First-principles data

With HISS, we obtain for a (010)-oriented surface of monoclinic calcium peroxide (CaO<sub>2</sub>) (space group C2/c, monoclinic) (slab thickness = 3.5 Å) an ionization potential (IP) of 6.93 eV.
Calculations on a (11-20)-oriented surface of rhombohedral LaRhCuZn (space group R3m, rhombohedral) (slab thickness = 6.4 Å) with DFT-r2SCAN yield a surface energy σ of 1.18 J m⁻².
With DFT-r2SCAN, we obtain for Va<sub>Pt</sub><sup>0</sup> (site 3 of 4) in tetragonal FePt<sub>9</sub>Ga<sub>2</sub> (space group P4/mmm, tetragonal) (48-atom simulation cell, with respect to the elemental phases) (remark: not the ground state) an E<sub>form</sub> of 1.12 eV.
Calculations on a thin film exposing the (001) face of Pd<sub>2</sub>Au<sub>5</sub>Ag<sub>2</sub> (≈8-Å-thick layer, indices in the ordered crystal's lattice basis) with DFT-PBEsol (remark: doubtful) yield a density of electronic states g(E) within roughly 0.2 eV on either side of the Fermi level of 0.260 states/eV per atom.
Calculations on Au<sub>Pd</sub> (next to 8 Pd and 4 Ti) in tetragonal ScTiPd<sub>6</sub> (space group P4/mmm, tetragonal) (1 in every 24 substituted) with BEEF-vdW (remark: doubtful: it includes the strain energy of another functional's geometry) yield a ΔE<sub>sub</sub> of 0.05 eV.
Calculations on AgBi3Te4 (space group I4/mmm) with r2SCAN+D3(BJ)-ATM yield a formation energy per atom of -0.10 eV/atom.
With r2SCAN+rVV10, we obtain for a (010)-oriented surface of orthorhombic Mg<sub>2</sub>CuNiGe<sub>2</sub> (space group Ibam, orthorhombic) (slab thickness = 12.3 Å) a surface energy σ of 1.06 J m⁻².
Calculations on S<sub>O</sub> (3-fold site) in orthorhombic SrTi<sub>2</sub>Nb<sub>2</sub>O<sub>6</sub> (space group Cmmm, orthorhombic) (1 in every 18 substituted) with DFT-r2SCAN (remark: doubtful: it includes the strain energy of another functional's geometry) yield a ΔE<sub>sub</sub> of 3.37 eV.
With DFT-PBEsol, we obtain for Ga substituting for B in CaPdNi3B (space group P6/mmm) (1 in 6) a ΔE<sub>sub</sub> of 1.54 eV.
Calculations on rhombohedral Mn<sub>3</sub>Ga<sub>4</sub> (space group R-3m, rhombohedral) with DFT-PBEsol yield a lattice constant a of 4.161 Å, a c-axis lattice parameter of 19.50 Å, a ρ<sub>calc</sub> of 7.561 g/cm3, a mean nearest-neighbor separation of 2.471 Å and a shortest nearest-neighbor distance of 2.429 Å.
With BLYP, we obtain for tetragonal Co<sub>3</sub>Ni (space group I4/mmm, tetragonal) a density of electronic states g(E) within roughly 0.2 eV on either side of the Fermi level of 1.006 states/eV per atom, an average band velocity magnitude at E<sub>F</sub> of 3.151 10⁵ m/s, a spin polarization near the Fermi level of -70.83 % and a highest spin moment of any atom of 1.606 μB.
With DFT (LDA), we obtain for Va<sub>Ge</sub><sup>0</sup> (site 2 of 3) in hexagonal ordered Sn<sub>0.5</sub>Ge<sub>0.5</sub> (space group P-6m2, hexagonal) (36-atom supercell, Ge-rich conditions) (remark: doubtful) an E<sub>form</sub> of 1.54 eV.